Simulation summary

With r2SCAN and HSE06, we obtain for Mn2Fe(CN)6 (P-31m) an ωLO,max of 2108 cm-1.